DFT results

Q: What does DFT-PBEsol give for rhombohedral KNa2InCl6 [#148]?
A: The B0 is 20 GPa.